Calculated properties

* orthorhombic Pca2_1 HfO2 with Al and Gd on 3.12% and 3.12% of the cation sites and compensating V_O on 1.56% of the O sites, fully relaxed, one Hf30AlGdO63 special quasirandom structure (SQS), single-domain, x_1 along the long axis and x_3 along P, with P referenced to fluorite: DFT (r2SCAN) (remark: not checked against measurements) elastic constant C44 87 GPa, elastic constant C55 75 GPa, elastic constant C66 118 GPa
* hydroxylated (-111) surface of monoclinic HfO2 with 2.3 terminal and 2.3 bridging OH groups per nm², N atom (in C4H11HfN2; bonded to 2 C and Hf, and to Hf of the surface; N-C 1.46 to 1.48 Å, N-Hf 2.15 Å, N-surface Hf 2.27 Å) of the adsorbed product of the step O-Hf(NMe2)3* → O-Hf(NMe2)(NMeCH2)* + HNMe2 (earlier: Hf(NMe2)4 binds at O-H and loses NMe2 as HNMe2), adsorbate coverage of 0.76 per nm²: r2SCAN ΔSCF on r2SCAN+rVV10 geometries (remark: its lab check passed, but had no case like this; the product may have lower forms) N 1s XPS binding energy referred to the vacuum level of the surface before adsorption and calibrated to a single measured peak 402.84 eV
* InGaZnO4 in the amorphous phase, Ga atom (neighbours O at 1.83, 1.83 and 1.85 Å; nearest metal Zn at 3.03 Å; 1.85 Å from the defect) with the most spin in its sphere at an O vacancy (charge +1; the missing O was bonded to 1 In, 1 Ga and 1 Zn; nearest metals Ga at 1.9 Å, Zn at 2.3 Å, In at 2.5 Å, Zn at 3.2 Å and In at 3.4 Å): HSE06 on r2SCAN geometries (remark: not checked against measurements; a learned potential made the glass; it may ionize in a larger cell; this method's Ga and In couplings were 30 to 70% too small in two measured radicals; the isotropic part lacks core polarization; this form is never the stable one in HSE06) a_iso for ⁶⁹Ga 1921 MHz, ⁶⁹Ga hyperfine tensor eigenvalue closest to zero 1857 MHz, ⁶⁹Ga hyperfine principal value (intermediate in magnitude) 1857 MHz, largest-magnitude ⁶⁹Ga A-tensor principal component 2048 MHz
* Pca2₁ ZrO2 with 6.25% Ge on the cation sites, (001) layer biaxially strained by -3%, one Zr30Ge2O64 quasirandom cell, no configurational averaging: r2SCAN+rVV10 (remark: not checked against measurements) calculated VBM–CBM gap (counting any defect levels) 4.20 eV